Computed values

- Al$_{3}$BN$_{2}$P$_{2}$ in No. 6: DFT (PBEsol) (remark: without LO-TO splitting) highest phonon wavenumber at q = 0 (without LO–TO splitting) 819 cm^-1
- Mg$_{4}$SeTe$_{3}$ in No. 160, -2.4% biaxial strain parallel to (0001), zero out-of-plane strain: DFT (r2SCAN) (remark: without LO-TO splitting) highest phonon wavenumber at q = 0 (without LO–TO splitting) 325 cm^-1
- PtNiCu$_{2}$ in No. 119: PET-OMat-S (machine-learned potential) (remark: without LO-TO splitting) highest phonon wavenumber at q = 0 (without LO–TO splitting) 238 cm^-1
- BeCu$_{2}$SiTe$_{4}$ in No. 82: DFT (r2SCAN) (remark: without LO-TO splitting) highest phonon wavenumber at q = 0 (without LO–TO splitting) 438 cm^-1
- Ga$_{3}$NAs$_{2}$ in No. 156: DFT (PBEsol) (remark: without LO-TO splitting) highest phonon wavenumber at q = 0 (without LO–TO splitting) 599 cm^-1
- L12 TiAl$_{3}$, +4.5% [110]/[001] shear strain: DFT (r2SCAN) (remark: without LO-TO splitting) highest phonon wavenumber at q = 0 (without LO–TO splitting) 375 cm^-1
- Ir$_{2}$Hg$_{5}$ in No. 12, fixed Ir$_{2}$Ag$_{5}$ cell: DFT (PBEsol) (remark: without LO-TO splitting) highest phonon wavenumber at q = 0 (without LO–TO splitting) 168 cm^-1
- HfSnO4 in Cmmm: DFT (PBEsol) (remark: without LO-TO splitting) highest phonon wavenumber at q = 0 (without LO–TO splitting) 762 cm^-1
- Sr2AgAuCu2Si4 in C222: SevenNet-l3i5 (machine-learned potential) (remark: without LO-TO splitting) highest phonon wavenumber at q = 0 (without LO–TO splitting) 343 cm^-1
- NaMnSe$_{2}$ in No. 119: DFT (PBEsol) (remark: without LO-TO splitting) highest phonon wavenumber at q = 0 (without LO–TO splitting) 275 cm^-1
- Hf$_{2}$Al in No. 189: hybrid DFT (HSE06) (remark: without LO-TO splitting) highest phonon wavenumber at q = 0 (without LO–TO splitting) 339 cm^-1
- Ba2LaRuO6 in P-1: hybrid DFT (HSE06) (remark: not the ground state; without LO-TO splitting) highest phonon wavenumber at q = 0 (without LO–TO splitting) 759 cm^-1
- MgRuPdIn in No. 216, biaxially strained by -0.8% in the (111) plane: DFT (PBEsol) (remark: without LO-TO splitting) highest phonon wavenumber at q = 0 (without LO–TO splitting) 288 cm^-1
- fluorite-type NiSi$_{2}$, +1% axial strain in the [110] direction: optB88-vdW (remark: without LO-TO splitting) highest phonon wavenumber at q = 0 (without LO–TO splitting) 306 cm^-1
- CaLaNiCu in No. 38, -4.5% axial strain in the [001] direction: hybrid DFT (HSE06) (remark: without LO-TO splitting) highest phonon wavenumber at q = 0 (without LO–TO splitting) 181 cm^-1
- Ir$_{2}$Cu$_{2}$Ag in No. 12: PET-OMat-S (machine-learned potential) (remark: without LO-TO splitting) highest phonon wavenumber at q = 0 (without LO–TO splitting) 213 cm^-1